## GaN(10-10) bearing one F on each top Ga and one H on each top N, with 2.0 × 10¹⁴ N cm⁻² replaced by 3 F each, reaction N(surface) + 3 HF(g) → 3 F(surface) + NH3(g), surface area of 0.99 nm² per cell
rev-vdW-DF2//r2SCAN+rVV10 results
remark: not checked against measurements; a rebuilt layer, which a real surface needn't reach
integral reaction energy at this coverage, averaged from zero coverage: -1.09 eV
incremental reaction energy, averaged from 1.0 per nm² up to this coverage: -1.60 eV

## bare RuAl(110), ordered monolayer of the phosphonic acid C8H19O3P (R-PO(OH)2 → RPO3H* + ½ H2, R = octyl), 3.99 molecules per nm², 1 per cell
optB88-vdW on rev-vdW-DF2 geometries results
remark: not checked against measurements; r2SCAN+rVV10's magnetism here may be an artefact
reaction energy per molecule relative to the uncoated surface and gas-phase molecules (negative = favorable): -2.92 eV

## HfO2 on (001) germanium, Ge atom (bonded to 1 O at 1.86 Å, 1 Cl at 2.11 Å and 2 Ge at 2.45 to 2.49 Å; bonded to the added Cl; 0.8 Å into the Ge from the interface) at a Ge dangling bond (backed by two Ge and one O) with added Cl (charge 0; 0.1 Å into the amorphous HfO2 from the interface) in a stack
r2SCAN ΔSCF on HSE06 geometries results
remark: atoms' shifts narrowly missed their lab check; one small model of the interface
BE(Ge 2p) − mean BE(Ge 2p inside defect-free Ge): 1.08 eV

## Pb2ZrTiO6 [R3m], Fe on Zr's site
DD-RSH-CAM results
remark: this method missed its lab check on levels
ZPL energy for hole capture by the -2 charge state: 3.01 eV
Franck–Condon relaxation energy on hole trapping by the -2 charge state: 1.05 eV
mean phonon energy ħω for hole capture at q = -2: 69 meV
classical activation energy for non-radiative capture of a hole by the defect with charge -2: 0.91 eV
PL band maximum ħω_max for radiative capture of a VBM hole in charge state -2: 1.95 eV
luminescence band width at 300 K for capture of a hole by the defect with charge -2: 0.68 eV